Calculated properties

triclinic RbNa2CrF8 (P-1)
functional: r2SCAN+U
effective density of states in the valence band at 300 K: 3.7e+20 cm^-3
absolute VBM↑–VBM↓ separation: 1.06 eV

triclinic FrCuMnF6 (P-1)
functional: r2SCAN+U
effective density of states in the valence band at 300 K: 8.6e+20 cm^-3
energy separation to the next valence band of the same spin: 0.45 eV
absolute VBM↑–VBM↓ separation: 0.16 eV

In2CrSnBr6 (P-1)
functional: r2SCAN+U+rVV10
effective density of states in the valence band at 300 K: 2.2e+20 cm^-3
energy separation to the next valence band of the same spin: 0.05 eV
absolute VBM↑–VBM↓ separation: 0.32 eV

tetragonal Fr2CoCl5 (I4mm)
functional: r2SCAN+U+rVV10
effective density of states in the valence band at 300 K: 4.4e+19 cm^-3
energy separation to the next valence band of the same spin: 0.15 eV
absolute VBM↑–VBM↓ separation: 0.12 eV

LiAg2PbF8 (P1)
functional: r2SCAN
effective density of states in the valence band at 300 K: 7.8e+20 cm^-3
energy separation to the next valence band of the same spin: 0.19 eV
absolute VBM↑–VBM↓ separation: 0.20 eV